tetragonal Ag1 O4 Re1 (001) [I41/a, #88], 11.6 Å film by DFT-PBEsol (remark: doubtful: it includes the strain energy of another functional's geometry) → E_surf 0.33 J/m2
orthorhombic O5 Ta2 (010) [Cmmm, #65], 19.5 Å film by DFT-PBEsol → E_surf 0.74 J/m2